Calculated properties

| formula | symmetry | case | functional | square root of the one-axis MSD of thorium atoms at 298 K calculated with the r²SCAN functional [Å] |
|---|---|---|---|---|
| orthorhombic LaTh₃N₄ | No. 65 | element: Th | r²SCAN, harmonic | 0.06 |